Simulation summary

* clean InAs(001)-β2(2×4), reaction PH3(g) → PH2* + H* (dissociative adsorption) at the two atoms of one dimer (bare As and bare As), the dimer is a top one, 2.96 nm² cell: HSE06-D3(BJ)//r²SCAN+rVV10 (remark: r2SCAN+rVV10 missed its lab check on barriers) activation barrier (from the adsorbed state) 1.55 eV, transition-state energy (relative to the separated reactants) 0.78 eV, reverse barrier (from an intermediate) 1.51 eV
* added helium atom in amorphous WN, in one cell, at the highest saddle of the easiest endless path, with nearby atoms N 1.97, N 2.00, N 2.01, N 2.10, W 2.16, W 2.44, W 2.51, W 2.72 Å away, without zero-point energy: PBEsol on rescaled r²SCAN geometries (remark: not checked against measurements; for H in metallic glasses such barriers are mostly above the measured ones; a learned potential made the glass) activation energy of permeation (per atom, from He gas) 2.75 eV, activation energy of diffusion 2.23 eV
* clean Cu(111), band of the bend of CH bonded to two C and Ru (the 5th highest in wavenumber of 6 such; 2 modes per cell) at the reacting site after the step RuCp2 → Ru(C5H5)* + C5H5*, 0.9 nm² surface cell: r²SCAN+rVV10 (remark: such values missed their lab check in r2SCAN+rVV10; the product may have lower forms) harmonic wavenumber of the band's lowest mode 877 cm-1, harmonic wavenumber of the band's highest mode 892 cm-1
* β-phase Si₃N₄ (101̄0) surface functionalized with NH₂ at 4.5 groups/nm² and NH at 4.5 groups/nm², etch step (*N)3Si(NH2) + HF(g) + H2O(g) → (*N)2SiF(NH2) + *NH + H2O(g) (HF breaking the Si-N back bond, with H2O as the proton's relay), cell area 1.32 nm²: r²SCAN+rVV10 length of the new Si-F bond in the product 1.62 Å, length of the new N-H bond in the product 1.02 Å
* interstitial H near the interface of amorphous Y2O3 on amorphous SiO2, 2.0 Å into the amorphous SiO2 from interface 1, bonded to 1 O at charge +1, bonded to 1 Si at charge -1: DFT-HSE06 (remark: one site in one model; a metastable level; includes a wider rearrangement of the stack; the H stays a proton, with its electrons on the stack's own atoms; not converged with the cell's size; this method missed its lab check; includes rebonding) mass-weighted displacement ΔQ between the charge states (0/-1) 13.3 amu^½ Å
* gas-phase dissociative ionization e⁻ + CuCl(C2Me2) → Cu(C2Me2)⁺ + Cl + 2 e⁻, C2Me2: 2-butyne: CCSD(T)//ωB97X-D3(BJ) (remark: not checked against measurements) thermochemical threshold energy at 0 K 10.84 eV
* Ru(CH₃C(CH)C(CH₂)CH₃)(CO)₃ on the mixed Al/Ru termination of RuAl(110): optB88-vdW//rev-vdW-DF2 (remark: the same calculation in rev-vdW-DF2 missed its lab check) formation energy (against Ru(s), CH4(g), H2O(g) and H2(g)) 7.66 eV
* crystalline InAs (F-43m) containing 6.25 Sn_As impurities per hundred As sites (1.1×10²¹ cm⁻³), periodic dopant array, charge state q = 0, cell fixed to the undoped r2SCAN+rVV10 lattice, no SOC: LAK on r²SCAN geometries (remark: not checked against measurements) dopant scattering potential for holes (rms matrix element times cell volume, between states 0.73 Å⁻¹ apart and 0.26 eV from the band edge) 200 eV Å³
* Ni(tmeda)Cl₂(ads) + Al(CH₃)₃(ads) → Ni(tmeda)Cl(ads) + Al(CH₃)₃Cl(ads) on NiAl(100) with Al termination, tmeda: tetramethylethylenediamine: harmonic transition-state theory on rev-vdW-DF2 (remark: this method missed its lab check on barriers; the barrier may be far too high, as the path may not begin at the reactant's lowest pose; only an estimate, as no saddle converged) log10 of the forward rate constant in s⁻¹ (200 °C, per site at unit coverages) 9.9, log10 of the forward rate constant in s⁻¹ (300 °C, per site at unit coverages) 10.5, log10 of the forward rate constant in s⁻¹ (400 °C, per site at unit coverages) 10.9
* wurtzite AlN with In on 16.7% of the cation sites and Gd on 16.7% of the cation sites, stress-free, one quasi-random Al32In8Gd8N48 cell, uniform polarization reversal through the layered hexagonal structure: HSE06 on r²SCAN+rVV10 geometries (remark: not checked against measurements) switching barrier 282.9 meV per formula unit
* a-InGaO (In:Ga = 3:1), O atom (bonded to 4 In; 3.74 Å from the defect) at an O vacancy with one H 2.6 Å away (charge -1; as H on metal; the missing O was bonded to 3 In; the metals nearest to the vacant site are In at 1.6 Å, In at 2.2 Å, In at 2.5 Å, In at 2.8 Å and Ga at 3.0 Å): DFT-r2SCAN (remark: not checked against measurements; a learned potential made the glass; it may ionize in a larger cell; metals trap two of the electrons, and in HSE06 such forms are almost never as stable as charge +1; without the cell's charged background, about 0.2 eV higher per unit of positive charge; with the core hole its sign may differ) initial-state O 1s binding-energy shift (relative to its element's mean in the defect-free film) -0.60 eV, initial-state O 1s binding-energy shift (relative to the same atom without the defect) -0.06 eV
* the reaction SiH2Cl2* → SiHCl2* + H* on Si-terminated Mo3Si(110) precovered with 8.9 Si per nm², 1.35 nm² cell: r²SCAN+rVV10//rev-vdW-DF2 (remark: not checked against measurements) reaction energy (each species adsorbed separately) -1.12 eV